DFT (PBE) predicts that TiMoRe2 (Fm-3m) ((110) biaxial strain, ε = -2%) has a volume of 14.9 Å³ per atom.